Simulation summary

Calculations on the (001) face of Tl2Mn3S6 (space group No. 12) with r2SCAN meta-GGA yield a γ_surf of 0.15 J/m².
With r2SCAN meta-GGA, we obtain for the (121) face of Tl3TaO4 (space group No. 44) a γ_surf of 0.28 J/m².